When Mo on Si's site at the C core of the basal 90° Shockley partial in SiC in P63mc (4H polytype, Burgers vector 1/3⟨1-100⟩, line along ⟨11-20⟩, glide plane (0001), core structure: glide set, with the double-period reconstruction, one defect per 12.3 Å of line) is calculated with r2SCAN (remark: an electronic state is unsure), the nearest-neighbor distance of Mo in bulk, q = 0 is 2.03 angstrom, the q_Löwdin(Mo), bulk, defect charge 0 is 0.96 e, the m_Hirshfeld(Mo) in the bulk, q = 0 is 1.46 Bohr magnetons and the bulk defect relaxation volume (q = 0) is 7.7 Å³. We ran PBEsol on the band of the free O-H stretch of hydrogen-bonded OH2 bonded to Y (one mode per cell) at the reacting site before the step Y-O-H* + HfCl4 → Y-O-HfCl3* + HCl (earlier: YCp3 binds at O-H and loses Cp as CpH, then H2O replaces the grafted group's Cp with OH, releasing CpH (twice)) on α-cristobalite SiO2(101) with a single-silanol density of 4.9 nm⁻² (1.6 nm² cell) (remark: such values missed their lab check in r2SCAN+rVV10; one OH had gained or lost an atom beforehand, which the equation doesn't show) and found that its harmonic frequency is 3709 cm^-1. When an α-In2Se3-type monolayer of Al2SSe2 (Se-Al-S-Al-Se from the bottom) (uniform polarization reversal at fixed lattice, starting with the fourfold metal below and sixfold above, s is the path length over all atoms) is calculated with r2SCAN+rVV10 (remark: not checked against measurements), the electrostatic potential difference at s = 0.29 Å (top vacuum minus bottom vacuum) is -2.07 V, the electrostatic potential difference at s = 0.57 Å (top vacuum minus bottom vacuum) is -1.95 V, the electrostatic potential difference at s = 0.86 Å (top vacuum minus bottom vacuum) is -1.73 V, the electrostatic potential difference at s = 1.15 Å (top vacuum minus bottom vacuum) is -1.39 V, the electrostatic potential difference at s = 1.44 Å (top vacuum minus bottom vacuum) is -0.94 V and the electrostatic potential difference at s = 1.69 Å (top vacuum minus bottom vacuum) is -0.52 V. We ran r2SCAN on a single interstitial Sr atom in a-Si2N2O (charge +1, mean over cells' lowest sites) (remark: a learned potential made the glass; charge or spin leaves the guest in some cells; the guest binds to a flaw of the glass in some cells) and found that its QTAIM charge of Sr is 1.65 e and its spin moment of the whole cell (N↑ − N↓) is 1 Bohr magnetons. When Ca on Al's site next to Zr on Al's site in α-Al2O3 in R-3c (charge +1, spin 1/2, about C1 symmetry, nucleus: Al with 6 O at 1.85 to 1.98 Å, 1.87 Å from the atom with the most spin) is calculated with DD-PBE0 on HSE06 geometries (remark: the sign means little, as η is near 1), the aluminum-27 nuclear quadrupole coupling eQV_zz/h is 1.22 MHz. We ran LAK on r2SCAN geometries on an H atom (neighbours Ga at 1.59 Å (which has 3 O), Zn at 1.84 Å (4 O); nearest O at 2.49 and 2.59 Å) at an O vacancy with one H 3.4 Å away (charge -1; as H on metal; the missing O was bonded to 2 Ga and 2 Zn; the metals nearest to the vacant site are Zn at 1.3 Å, Zn at 1.6 Å, Ga at 2.3 Å, In at 2.8 Å and Ga at 3.2 Å) in amorphous InGaZnO4 generated with a cooling rate of 3 K/ps (remark: such values missed their lab check, which had only other elements; a learned potential made the glass; it may ionize in a larger cell; metals trap two of the electrons, and in HSE06 such forms are almost never as stable as charge +1) and found that its ²H NMR quadrupolar coupling parameter C_Q is 0.089 MHz and its quadrupolar asymmetry parameter ηQ is 0.05. We ran r2SCAN ΔSCF on an In atom (with a share of the trapped electrons; neighbours O at 2.16, 2.21 and 2.30 Å; nearest metal Ga at 2.99 Å; 3.71 Å from the defect) at interstitial H (charge -1; as a hydroxyl; nearest metals Ga at 2.4 Å, Ga at 2.7 Å, In at 2.8 Å, In at 3.0 Å and Ga at 3.1 Å) in amorphous In-Ga-Zn-O (In:Ga:Zn = 1:4:1) (remark: not checked against measurements; a learned potential made the glass; metals trap two of the electrons, and in HSE06 such forms are almost never as stable as charge +1; without the cell's charged background, about 0.2 eV higher per unit of positive charge) and found that its In 3d chemical shift in binding energy, referenced to the average of all In sites in the defect-free film is -0.85 eV. We ran harmonic transition-state theory on rev-vdW-DF2 on MoOBr2* → MoOBr* + Br* on O-precovered, Si-terminated Mo3Si(110) (11.8 O/nm²) (1.35 nm² cell) (remark: this method missed its lab check on clean surfaces' barriers; the surface itself rearranges; the layer rearranges into a higher form than its reference, and a lower one may exist; the layer has a lower arrangement that the search missed; the saddle has no imaginary mode on a rigid slab) and found that its log₁₀ of the forward rate constant kf (s⁻¹) at 200 °C is 10.5, its log₁₀ of the forward rate constant kf (s⁻¹) at 300 °C is 10.8 and its log₁₀ of the forward rate constant kf (s⁻¹) at 400 °C is 11.0. We ran HSE06 on r2SCAN+rVV10 geometries on the polar Pca2₁ phase of ZrO2 with 12.5 cat.% Y and 6.25 cat.% W (stress-free, one quasi-random Zr26Y4W2O64 cell, uniform polarization reversal through the tetragonal structure) (remark: the tetragonal structure is distorted) and found that its calculated bandgap (at the transition state) is 3.97 eV. When one impact of a neutral 15 eV Ar atom on bare Ru(0001) surface (incident along the normal, on a line that passes 0.77 Å from Ru at the top and 1.30 Å from Ru 2.0 Å below the top, slab at 0 K) is calculated with r2SCAN molecular dynamics (remark: one trajectory, not a mean), the final kinetic energy Ek of the atoms left behind after a 240 fs simulation is 3.19 eV, the change in potential energy ΔU at the end of the trajectory, t = 240 fs is 3.65 eV and the energy dissipated by the damping representing the surrounding solid by the end of the 240 fs run is 1.21 eV. When a Ga vacancy near the interface of Al2O3 on In0.5Ga0.5As(110) (9.1 Å into the In0.5Ga0.5As from interface 2, the lower (110) face of In0.5Ga0.5As against Al2O3, at a site bonded to 4 As) is calculated with HSE06 (remark: one site in one model; one charge is only metastable; the defect moves or rebonds away from this site; this method missed its lab check), the energy of the 0/-1 transition level relative to the valence-band edge of In0.5Ga0.5As is 0.58 eV, the CTL (0/-1) depth below the In0.5Ga0.5As CBM is -0.06 eV, the defect level (0/-1) above EV of a-Al2O3 is 3.95 eV and the conduction band minimum of amorphous Al2O3 minus the (0/-1) charge transition level is 1.49 eV. We ran binary-encounter-Bethe (BEB) theory on G0W0 levels//ωB97X-D3(BJ) on gaseous In(C5Me5)Me (name: methyl(pentamethylcyclopentadienyl)indium) (remark: not checked against measurements) and found that its kiz (Maxwellian, Te = 2 eV) is 2.4e-15 m³/s, its kiz (Maxwellian, Te = 3 eV) is 1.3e-14 m³/s, its kiz (Maxwellian, Te = 5 eV) is 6.3e-14 m³/s and its kiz (Maxwellian, Te = 10 eV) is 2.8e-13 m³/s. When an ordered monolayer of the amine C18H39N (R-NH2 → RNH2*, R = octadecyl) on bare wurtzite ZnO(10-10) (3.98 molecules per nm², 2 per cell) is calculated with r2SCAN+rVV10 on rev-vdW-DF2 geometries (remark: not checked against measurements), the ΔE_rxn per molecule (vs uncoated surface + gas, negative if favourable) is -2.97 eV. We ran ωB97M-V//ωB97X-D3(BJ) on the post-reactive complex for SiF3CH3 + Al(CH3)3 → SiF2(CH3)2 + Al(CH3)2F (ligand exchange, gas phase) (singlet) (remark: not checked against measurements) and found that its ΔH(298 K) relative to separated reactants is -110.5 kJ/mol. We ran HSE06 on r2SCAN+rVV10 geometries on a rock-salt CaO supercell with 2 of its 16 Ca atoms replaced by Be (one quasi-random cell, stress-free, space group P-1) (remark: not checked against measurements) and found that its calculated bandgap is 5.71 eV. We ran PBEsol on r2SCAN+rVV10 geometries on a perovskite SrZrO3 supercell of 8 formula units with 1 Zr replaced by Al and another 1 by Ta (lowest arrangement found, stress-free, space group P-1, pseudocubic axes a ≤ b ≤ c) (remark: this method missed its lab check) and found that its ε∞,aa is 4.63, its high-frequency dielectric constant along b is 4.63 and its clamped-ion dielectric constant in the c direction is 4.65.